First-principles data

Q: What does PET-OMat-S (machine-learned potential) give for trigonal Cs2CuNiCl6 in P-3m1 (remark: without LO-TO splitting)?
A: The top optical phonon is 245 cm-1.

Q: What does PET-OMat-S (machine-learned potential) give for monoclinic Sn6CSe2 in C2/m (remark: without LO-TO splitting)?
A: The top optical phonon is 304 cm-1.

Q: What does DFT-PBEsol give for tetragonal Sc3ZrNi2 in P4/mmm (remark: without LO-TO splitting)?
A: The top optical phonon is 255 cm-1.

Q: What does MEAM (force field) give for tetragonal Co3Pt in I4/mmm (remark: without LO-TO splitting)?
A: The top optical phonon is 236 cm-1.

Q: What does MACE-MPA-0 (machine-learned potential) give for Zr6RuSe in P-1 (remark: without LO-TO splitting)?
A: The top optical phonon is 278 cm-1.

Task: estimate the MACE-MPA-0 (machine-learned potential) result for tetragonal Ti10Mn8FeCo in I4/mmm (remark: without LO-TO splitting).
Answer: top optical phonon 305 cm-1

Q: What does PET-OMAD-S (machine-learned potential) give for Sr2AgBi in P4/mmm (started as P4/mmm (form 1)) (remark: without LO-TO splitting)?
A: The top optical phonon is 120 cm-1.

Task: estimate the DFT-r2SCAN result for an atomically thin sheet of GeSeTe (+0.5% biaxial strain in its plane) (remark: without LO-TO splitting).
Answer: top optical phonon 244 cm-1

Q: What does GAM give for tetragonal Zr4W in I4/m (remark: without LO-TO splitting)?
A: The top optical phonon is 204 cm-1.

Task: estimate the MACE-MPA-0+D3(BJ) (machine-learned potential) result for orthorhombic BaAg2SiTe3Se in Cmm2 (remark: without LO-TO splitting).
Answer: top optical phonon 377 cm-1

Task: estimate the MACE-MPA-0+D3(BJ) (machine-learned potential) result for monoclinic Ba3Sr2ZnO6 in C2 (remark: without LO-TO splitting).
Answer: top optical phonon 418 cm-1

Task: estimate the DFT-PBEsol result for tetragonal TiNi2Zn3 in P4/mmm (remark: without LO-TO splitting).
Answer: top optical phonon 262 cm-1